diamond cubic Si, Ta on a lattice site (Ta(Si)), charge -1, spin 1, about Td symmetry, nucleus: Si with 4 Si at 2.36 Å, 8.05 Å from the atom with the most spin, mean of 24 alike | r2SCAN on HSE06 geometries (remark: the isotropic part lacks core polarization) | isotropic ²⁹Si hyperfine coupling a -1.10 MHz | axial ²⁹Si hyperfine coupling b (A∥ = a + 2b) -0.05 MHz
α-quartz SiO2 (P3_221, No. 154), B-vacancy pair (B(Si)–v(O)), charge 0, spin 1/2, about C1 symmetry, nucleus: Si with 3 O at 1.62 to 1.63 Å, with the most spin | HSE06 hybrid DFT (remark: the isotropic part lacks core polarization) | isotropic ²⁹Si hyperfine coupling a -1167 MHz | axial ²⁹Si hyperfine coupling b (A∥ = a + 2b) -57.9 MHz
β-Si3N4, Pt atom occupying a Si lattice site (Pt(Si)), charge +1, spin 1/2, about Cs symmetry, nucleus: Si with 4 N at 1.72 to 1.73 Å, 3.15 Å from the atom with the most spin, mean of 2 alike | DD-PBE0 on HSE06 geometries (remark: the isotropic part lacks core polarization) | isotropic ²⁹Si hyperfine coupling a -12.9 MHz | axial ²⁹Si hyperfine coupling b (A∥ = a + 2b) -1.62 MHz
4H-SiC, F-O pair (F(i)–O(i)), 4H polytype, charge 0, spin 1/2, about Cs symmetry, nucleus: Si with 1 O at 1.76 Å and 4 C at 1.83 to 2.22 Å, 2.22 Å from the atom with the most spin | r2SCAN on HSE06 geometries (remark: this charge is never the stable one; the isotropic part lacks core polarization) | isotropic ²⁹Si hyperfine coupling a 23.4 MHz | axial ²⁹Si hyperfine coupling b (A∥ = a + 2b) -1.98 MHz